Computed values

Formula; Symmetry; Case; Method; γ_surf [J m-2]
(110)-oriented β-mercury(II) sulfide surface; F-43m; t_film = 16.7 Å; PBEsol+D3(BJ); 0.5